Computed values

r2SCAN gives orthorhombic Sc2Ru3Si5 (Ibam, #72) a mean Bader charge (Sc) of 1.64 e, a mean Bader charge (Ru) of -1.35 e and a mean Bader charge (Si) of 0.16 e.

r2SCAN predicts that rhombohedral Ti4SnS8 (R-3m, #166) has a mean Bader charge (Ti) of 1.79 e, a mean Bader charge (Sn) of 1.32 e and a mean Bader charge (S) of -1.06 e.

r2SCAN gives cubic Sc6Sn2ON (Fm-3m, #225) a mean Bader charge (Sc) of 1.40 e, a mean Bader charge (Sn) of -2.35 e, a mean Bader charge (O) of -1.59 e and a mean Bader charge (N) of -2.11 e.

r2SCAN gives cubic Tl2HgPdF6 (Fm-3m, #225) a mean Bader charge (Tl) of 0.90 e, a mean Bader charge (Hg) of 1.30 e, a mean Bader charge (Pd) of 1.31 e and a mean Bader charge (F) of -0.74 e.

r2SCAN predicts that monoclinic Mg2Rh3Ir3B4 (Pm, #6) has a mean Bader charge (Mg) of 1.64 e, a mean Bader charge (Rh) of -0.50 e, a mean Bader charge (Ir) of -0.68 e and a mean Bader charge (B) of 0.07 e.

r2SCAN+rVV10 predicts that tetragonal UBiSb (P4/nmm, #129) has a mean Bader charge (U) of 1.47 e, a mean Bader charge (Bi) of -0.37 e and a mean Bader charge (Sb) of -1.10 e.

r2SCAN+U predicts that tetragonal Co3(AsO4)2 (I-4, #82) has a mean Bader charge (Co) of 1.47 e, a mean Bader charge (As) of 2.81 e and a mean Bader charge (O) of -1.25 e.

r2SCAN gives rhombohedral Ba6Lu2Mo3O18 (R-3m, #166) a mean Bader charge (Ba) of 1.61 e, a mean Bader charge (Lu) of 2.17 e, a mean Bader charge (Mo) of 2.85 e and a mean Bader charge (O) of -1.25 e.

r2SCAN gives monoclinic BaGdF5 (C2/c, #15) a mean Bader charge (Ba) of 1.74 e, a mean Bader charge (Gd) of 2.35 e and a mean Bader charge (F) of -0.82 e.

r2SCAN+rVV10 gives Sr2GeS4 (P21/m) a mean Bader charge (Sr) of 1.57 e, a mean Bader charge (Ge) of 1.41 e and a mean Bader charge (S) of -1.14 e.

r2SCAN gives InRh3O6 (Cmmm) a mean Bader charge (In) of 1.91 e, a mean Bader charge (Rh) of 1.37 e and a mean Bader charge (O) of -1.00 e.

r2SCAN gives MgRuB4 (Pbam) a mean Bader charge (Mg) of 1.72 e, a mean Bader charge (Ru) of 0.06 e and a mean Bader charge (B) of -0.44 e.

r2SCAN predicts that La3AgSi2 (Pnma) has a mean Bader charge (La) of 1.29 e, a mean Bader charge (Ag) of -0.79 e and a mean Bader charge (Si) of -1.55 e.

r2SCAN predicts that RuIr5Ga4 (P4/mmm) has a mean Bader charge (Ru) of 0.34 e, a mean Bader charge (Ir) of -0.74 e and a mean Bader charge (Ga) of 0.84 e.

r2SCAN predicts that tetragonal BaAg6Zn2 (P4/mmm, #123) has a mean Bader charge (Ba) of 1.28 e, a mean Bader charge (Ag) of -0.18 e and a mean Bader charge (Zn) of -0.09 e.

r2SCAN predicts that NiCu5Zn2 (P4/mmm) has a mean Bader charge (Ni) of -0.16 e, a mean Bader charge (Cu) of -0.07 e and a mean Bader charge (Zn) of 0.25 e.

r2SCAN gives cubic V6AlSb (Pm-3, #200) a mean Bader charge (V) of 0.23 e, a mean Bader charge (Al) of 0.05 e and a mean Bader charge (Sb) of -1.42 e.

r2SCAN predicts that Sc3HgO (Pm-3m) has a mean Bader charge (Sc) of 1.45 e, a mean Bader charge (Hg) of -2.73 e and a mean Bader charge (O) of -1.61 e.

r2SCAN gives orthorhombic RaCaSn (Pnma, #62) a mean Bader charge (Ra) of 1.15 e, a mean Bader charge (Ca) of 1.31 e and a mean Bader charge (Sn) of -2.46 e.

r2SCAN predicts that tetragonal Nb5RuPt4 (P4/mmm, #123) has a mean Bader charge (Nb) of 1.10 e, a mean Bader charge (Ru) of -0.99 e and a mean Bader charge (Pt) of -1.12 e.

r2SCAN predicts that Y6AgSi2S14 (P1) has a mean Bader charge (Ag) of 0.48 e, a mean Bader charge (Y) of 2.05 e, a mean Bader charge (Si) of 2.72 e and a mean Bader charge (S) of -1.30 e.

r2SCAN+rVV10 predicts that monoclinic C10H10N12O2Zn (P2_1/c, #14) has a mean Bader charge (Zn) of 1.37 e, a mean Bader charge (C) of 0.67 e, a mean Bader charge (O) of -1.27 e, a mean Bader charge (N) of -0.73 e and a mean Bader charge (H) of 0.32 e.

r2SCAN+rVV10 gives trigonal Ta2CTe2 (P-3m1, #164) a mean Bader charge (Ta) of 1.57 e, a mean Bader charge (C) of -2.01 e and a mean Bader charge (Te) of -0.57 e.

r2SCAN gives rhombohedral Ag3Sc3HfSe8 (R-3m, #166) a mean Bader charge (Ag) of 0.47 e, a mean Bader charge (Sc) of 1.80 e, a mean Bader charge (Hf) of 2.14 e and a mean Bader charge (Se) of -1.12 e.

r2SCAN gives Rh3PdB2 (Pm) a mean Bader charge (Rh) of -0.11 e, a mean Bader charge (Pd) of -0.06 e and a mean Bader charge (B) of 0.20 e.

r2SCAN predicts that tetragonal CaAg4Au8 (I4/mmm, #139) has a mean Bader charge (Ca) of 1.53 e, a mean Bader charge (Ag) of 0.17 e and a mean Bader charge (Au) of -0.28 e.

r2SCAN gives rhombohedral Cs2Cu3AcF12 (R-3m, #166) a mean Bader charge (Cs) of 0.94 e, a mean Bader charge (Cu) of 1.55 e, a mean Bader charge (Ac) of 2.51 e and a mean Bader charge (F) of -0.75 e.

r2SCAN predicts that orthorhombic CoSnS (Pmn2_1, #31) has a mean Bader charge (Co) of 0.19 e, a mean Bader charge (Sn) of 0.53 e and a mean Bader charge (S) of -0.72 e.

r2SCAN+rVV10 gives rhombohedral Hg3In2S6 (R3, #146) a mean Bader charge (Hg) of 0.57 e, a mean Bader charge (In) of 1.34 e and a mean Bader charge (S) of -0.73 e.

r2SCAN gives MnRuIr3 (C2/m) a mean Bader charge (Mn) of 0.89 e, a mean Bader charge (Ru) of 0.21 e and a mean Bader charge (Ir) of -0.37 e.

r2SCAN+rVV10 predicts that triclinic C12H19NO3 (P1, #1) has a mean Bader charge (C) of 0.21 e, a mean Bader charge (H) of 0.13 e, a mean Bader charge (O) of -1.25 e and a mean Bader charge (N) of -1.15 e.

r2SCAN predicts that hexagonal ScHf2B6 (P6/mmm, #191) has a mean Bader charge (Sc) of 1.57 e, a mean Bader charge (Hf) of 1.70 e and a mean Bader charge (B) of -0.83 e.